First-principles data

| compound | space group | system | method | remark | result |
|---|---|---|---|---|---|
| m-hafnia | - | Sn at the Hf position neighboring La at the Hf position, charge 0, spin 1/2, about C1 symmetry, nucleus: O with 1 Sn at 2.00 Å, 1 Hf at 2.09 Å, 1 O at 2.14 Å and 1 La at 2.41 Å, 2.14 Å from the atom with the most spin | DFT-HSE06 | - | isotropic part of the ¹⁷O hyperfine tensor -54.4 MHz; anisotropic ¹⁷O hyperfine coupling constant b (A∥ = a + 2b) -61.8 MHz; e²qQ/h for ¹⁷O 6.03 MHz; asymmetry parameter η 0.61; N↑ − N↓ in the atom's Voronoi cell 0.370 electrons; net s-electron spin within the atom's projector augmented-wave sphere 0.009 electrons |
| HZO (HfZrO4) | Pc, monoclinic | Sc at the Hf position neighboring La at the Zr position, polar orthorhombic phase, Hf and Zr in alternate (001) planes, charge -1, spin 1/2, about C1 symmetry, nucleus: O with 1 O at 2.09 Å, 1 Sc at 2.09 Å, 1 Zr at 2.09 Å and 1 La at 2.31 Å, with the most spin | DD-PBE0 on HSE06 geometries | this charge is never the stable one | isotropic part of the ¹⁷O hyperfine tensor -57.1 MHz; anisotropic ¹⁷O hyperfine coupling constant b (A∥ = a + 2b) -87.0 MHz; e²qQ/h for ¹⁷O -9.14 MHz; N↑ − N↓ in the atom's Voronoi cell 0.534 electrons |
| sapphire (aluminum oxide) | - | Ca at the Al position neighboring C at the Al position, charge -1, spin 1/2, about C1 symmetry, nucleus: O with 1 C at 1.43 Å and 3 Al at 1.91 to 2.11 Å, 1.43 Å from the atom with the most spin | PBEsol on HSE06 geometries | - | isotropic part of the ¹⁷O hyperfine tensor -35.1 MHz; anisotropic ¹⁷O hyperfine coupling constant b (A∥ = a + 2b) -9.68 MHz; e²qQ/h for ¹⁷O -7.13 MHz; N↑ − N↓ in the atom's Voronoi cell 0.054 electrons |
| rutile GeO2 | P42/mnm | Hg on Ge's site, charge -1, spin 1/2, about D2h symmetry, nucleus: O with 2 Ge at 1.83 to 1.85 Å and 1 Hg at 2.09 Å, 2.09 Å from the atom with the most spin, mean of 4 alike | DD-PBE0 on HSE06 geometries | - | isotropic part of the ¹⁷O hyperfine tensor -60.3 MHz; anisotropic ¹⁷O hyperfine coupling constant b (A∥ = a + 2b) -28.4 MHz; e²qQ/h for ¹⁷O 8.67 MHz; N↑ − N↓ in the atom's Voronoi cell 0.162 electrons |
| monoclinic zirconium dioxide | - | N at the O position neighboring Ca at the Zr position, charge +2, spin 1/2, on the O site with 3 Zr at a mean 2.09 Å, about C1 symmetry, nucleus: O with 4 Zr at 2.11 to 2.29 Å, 2.56 Å from the atom with the most spin | PBEsol on HSE06 geometries | - | isotropic part of the ¹⁷O hyperfine tensor -8.74 MHz; anisotropic ¹⁷O hyperfine coupling constant b (A∥ = a + 2b) -3.13 MHz; e²qQ/h for ¹⁷O -0.88 MHz; N↑ − N↓ in the atom's Voronoi cell 0.019 electrons |
| magnesium oxide (MgO) | - | Ti at the Mg position neighboring B at the Mg position, charge +2, spin 1/2, about C1 symmetry, nucleus: O with 1 Ti at 1.97 Å and 4 Mg at 2.03 to 2.12 Å, 1.97 Å from the atom with the most spin | r²SCAN on HSE06 geometries | in a test radical the isotropic part was over 25% off the all-electron value | isotropic part of the ¹⁷O hyperfine tensor 2.97 MHz; anisotropic ¹⁷O hyperfine coupling constant b (A∥ = a + 2b) -1.11 MHz |
| zircon-type hafnium silicate | - | P at the Si position neighboring La at the Hf position, charge -1, spin 1/2, about C1 symmetry, nucleus: O with 1 Si at 1.63 Å and 2 Hf at 2.11 to 2.26 Å, 3.21 Å from the atom with the most spin | r²SCAN on HSE06 geometries | this charge is never the stable one; in a test radical the isotropic part was over 25% off the all-electron value | isotropic part of the ¹⁷O hyperfine tensor -13.9 MHz; anisotropic ¹⁷O hyperfine coupling constant b (A∥ = a + 2b) -2.30 MHz |